Simulation summary

formula & space group & system & expt. & method & remark & result \\
\hline
Hf2 N11 Sc1 Ti6 & No. 12 & - & - & PBEsol & - & net spin moment 0.0 μB/atom \\
Ba4Zn2O & P4/nmm & (001) surface & - & RPBE & - & RPBE-calculated nitrogen adsorption energy ΔE_N* -0.24 eV \\
Ba2Bi2O5 & Pbam & - & - & r²SCAN & - & mass density 7.86 g/cm³; cohesive energy (E$_{coh}$) 4.61 eV per atom \\
Cu1 N3 W2 & No. 187 & - & - & r²SCAN & - & G-modulus 112 GPa; Young's modulus E 300 GPa \\
Cd4 Hg1 Se4 Te1 & No. 82 & - & - & r2SCAN+rVV10 & - & G-modulus 14 GPa; Young's modulus E 38 GPa \\
Zr6In4C3H2 & R3m & element: In & - & r2SCAN, initial state alone & - & mean In 3d5/2 core-electron binding energy (CEBE) neglecting final-state effects 443.87 eV; span of 3d5/2 core-level energies over all indium sites without final-state effects 0.89 eV \\
Al1 La4 N3 & No. 194 & - & - & r²SCAN & - & formation energy per atom -1.2 eV per atom \\
Al1 As2 S5 Tl1 & No. 1 & (0 1 0) face & - & r²SCAN & - & specific surface energy 0.1 J/m2 \\
Br2 O3 Pb4 & No. 68 & (1 1 1) face, against: water & - & band alignment (HSE06, as a correction to r2SCAN+rVV10) & about 0.4 eV more on a face of like energy & energy difference E$_{C}$ − E(H⁺/H₂) at pH 7 (HSE06, vacuum scale) 0.75 eV \\
Ca1 Cu2 Si2 & No. 139 & (1 0 1) face & - & r²SCAN & - & work function Φ 2.7 eV \\
Ca2 O7 Sr1 Ti2 & No. 36 & - & - & the study of doping limits (r2SCAN, against HSE06's band edges) & - & p-type doping limit above the VBM 1.25 eV; upper limit of the Fermi level under n-type doping, measured down from the CBM -1.12 eV \\
NaNbO2 & P63/mmc & - & - & G0W0 with spin-orbit coupling & - & calculated band gap 2.3 eV \\
Sc2TaS6 & C2/m & (001) surface & - & r2SCAN+D4 & perhaps lowered by a distortion & specific surface energy 0.2 J/m2 \\
Cr3 Fe2 O12 & No. 148 & - & - & r2SCAN+U+rVV10 & - & net spin moment 0.0 μB/atom \\
NaCrTiO4 & P21/m & - & - & PET-OMat corrected by r2SCAN, by classical dynamics & the mean slope of a curved Arrhenius plot & Na diffusion activation energy E$_{a}$ (2% of Na sites vacant, MD with a DFT-corrected MLIP) 0.36 eV \\
MnMoO$_{4}$ (manganese(II) molybdate) & No. 148 & - & MnMoO4 (monoclinic, C2/m): density = 4.05 g/cm³ (298 K) & r2SCAN+U+rVV10 & - & mass density 4.18 g/cm³; energy relative to competing phases 116 meV per atom \\
MgGeN$_{2}$ (magnesium germanium nitride) & No. 122 & - & - & r2SCAN+rVV10 & - & G-modulus 86 GPa; Young's modulus E 220 GPa \\
TaAu12 & Im-3 & (310) surface & - & r²SCAN & - & work function Φ 5.1 eV \\
Zn3BeO4 & Pmn21 & - & - & the study of doping limits (r2SCAN, against HSE06's band edges) & - & p-type doping limit above the VBM 0.28 eV; upper limit of the Fermi level under n-type doping, measured down from the CBM -0.90 eV \\
BSe & P-3m1 & - & - & vdW-DF-cx & - & formation energy per atom -0.2 eV per atom \\
Cl1 Mg1 Na1 S1 & No. 62 & - & - & SCAN & - & net spin moment 0.0 μB/atom \\
LiMgCd4Zn5InS12 & P2/m & - & - & r2SCAN+rVV10 & - & formation energy per atom -0.9 eV per atom \\
Li2 Mg7 O11 Zn3 & No. 123 & - & - & r²SCAN & - & average volume per atom 10 Å^3/atom \\
C3 Hf2 N1 Nb1 Sc1 & No. 160 & - & - & r²SCAN & - & formation energy per atom -1.2 eV per atom \\
La12Mo11O36 & P1 & - & - & r2SCAN+U & - & formation energy per atom -3.0 eV per atom \\
Ca12Si3O16(OH)4 & P-4 & - & - & r²SCAN & - & hydrogenic donor binding energy 52.94 meV; a$_{B}$* of a hydrogen-like donor 9.4 Å; static relative permittivity ε$_{r}$ screening a point charge 14.7 \\
La1 Ni4 & No. 166 & - & - & r²SCAN & - & average volume per atom 15 Å^3/atom \\
Al1 Sn1 Zr6 & No. 187 & - & - & r²SCAN & - & Wulff shape elongation 1.02; equilibrium crystal shape (ECS) flatness 1; mean surface energy of the equilibrium morphology 1.67 J/m2; formation energy at a particle size of 5 nm -0.054 eV per atom; Wulff crystal sphericity 0.95 \\
Ce3 O16 P4 & No. 154 & NSP calculation & - & r2SCAN+U & - & average volume per atom 16 Å^3/atom \\
Ru4 Si3 & No. 62 & - & - & r²SCAN & - & square root of the Fermi-surface average of v_F² 3.06 10⁵ m/s; plasma frequency ω$_{p}$ along a 2.41 eV; Drude plasma frequency for E ∥ b 3.62 eV; ħω_p,c 1.74 eV \\
In2 Pd1 Rh1 & No. 225 & - & - & r2SCAN+rVV10 & - & B$_{0}$ 160 GPa \\
Hf3N4 & Pnma & (100) surface & - & r²SCAN & - & specific surface energy 1.7 J/m2 \\